Mn2 O12 Rb2 S3 [P2_13] by r²SCAN+U => m*_DOS (electrons) 0.50 m₀, effective density of states in the conduction band at 300 K 8.9e+18 per cm³, separation between the lowest conduction band and the next one of the same spin 0.19 eV, effective mass of a hole (m*h) 34 m₀, mdh* 14 m₀, VB effective density of states at 300 K 1.3e+21 per cm³
Ga1 Mn1 O5 Y1 [Pbam] by r²SCAN+U => m*_DOS (electrons) 0.47 m₀, effective density of states in the conduction band at 300 K 8.1e+18 per cm³, separation between the lowest conduction band and the next one of the same spin 0.37 eV, spin splitting between the conduction band edges 0.41 eV, effective mass of a hole (m*h) 2.8 m₀, mdh* 5.4 m₀
F7 Ho1 Ir1 [P2_1] by DFT-r2SCAN => m*_DOS (electrons) 14 m₀, effective density of states in the conduction band at 300 K 1.4e+21 per cm³, separation between the lowest conduction band and the next one of the same spin 0.00 eV, spin splitting between the conduction band edges 2.44 eV, effective mass of a hole (m*h) 31 m₀, mdh* 15 m₀
Bi1 O6 Te1 Y1 [P-31c] by DFT-r2SCAN => m*_DOS (electrons) 0.77 m₀, effective density of states in the conduction band at 300 K 1.7e+19 per cm³, spacing of the two lowest CBs 1.00 eV, effective mass of a hole (m*h) 0.63 m₀, mdh* 0.61 m₀, VB effective density of states at 300 K 1.2e+19 per cm³